Computed values

r²SCAN gives PdAgAuSe (Amm2) (1 + 1 superlattice) a mean Au–neighbor distance (13 nearest neighbors) of 3.109 Å.
GGA-PBEsol gives HfZr$_6$In (P$\bar{6}$m2) a computed energy gap of 0.0 eV.
PET-MAD-S 1.6 (machine-learned potential) gives Pt2Ge2TeSe (P21) (4 + 4 superlattice) an average volume per atom of 20 Å3/atom.
HSE06+D3(BJ) gives Zr$_2$TiSnS$_2$Se$_6$ (Cm) (2/2 superlattice) a computed energy gap of 0.3 eV.
r²SCAN+rVV10 gives ZrSe2 (R3m) an a-axis lattice constant of 3.693 Å, a c of 19.48 Å, a volumetric mass density of 5.394 g/cm3, an average nearest-neighbor distance ⟨d$_{NN}$⟩ of 2.711 Å and a mean Zr–neighbor distance (6 nearest neighbors) of 2.712 Å. Measurements on ZrSe2 (hexagonal, P-3m1) find a density of 5.48 g/cm³.
MACE-MPA-0 (machine-learned potential) gives CoIr$_2$Si$_2$ (P$\bar{3}$m1) a VRH shear modulus G of 90.03 GPa, a Hill-averaged Young's modulus of 236.3 GPa, an elastic stiffness coefficient c$_{11}$ of 324.0 GPa, an elastic stiffness coefficient c$_{12}$ of 156.5 GPa, an elastic stiffness coefficient c$_{13}$ of 138.9 GPa and an elastic stiffness coefficient c$_{33}$ of 377.8 GPa.
HSE gives CaCoRuSiGe (P4mm) (1/1 superlattice) a DOS within ~0.4 eV of E$_F$ of 0.360 states/eV per atom.
LMBJ gives ordered Rb$_{0.5}$K$_{0.5}$NbO$_3$ (Amm2) (1/1 superlattice) (remark: doubtful) a hole effective mass (harmonic mean over directions) of 2.005 m_0.
PET-OMAD-S (machine-learned potential) predicts that MgAu2Al (P63/mmc) has an average volume per atom of 18 Å3/atom.
GGA-PBEsol gives antiperovskite Sr$_3$SnO (Pm$\bar{3}$m) an E$_{form}$ of -1.6 eV per atom.
r²SCAN gives TiNiIn (P6$_3$/mmc) an E$_{form}$ of -0.3 eV per atom.
r²SCAN predicts that Zn2InGaP2O2 (Pm) (1 + 1 superlattice) has a mean In–neighbor distance (2 nearest neighbors) of 2.173 Å and a mean Ga–neighbor distance (2 nearest neighbors) of 2.124 Å.
GGA-PBEsol gives In4HgSeTeS (P2/m) (3 + 3 superlattice) a DOS within ~0.4 eV of E$_F$ of 0.359 states/eV per atom.
HSE predicts that LaCuAu$_2$ (Cmcm) has a computed energy gap of 0.0 eV.
HSE gives IrGe (P6$_3$/mmc) a computed energy gap of 0.0 eV. Experimentally, IrGe (B13, MnP type, Pnma) has a band gap of 0 eV (a metal, no gap).
HSE gives AlGaTe2 (P4/nmm) (2 + 2 superlattice) a DOS within ~0.4 eV of E$_F$ of 0.373 states/eV per atom.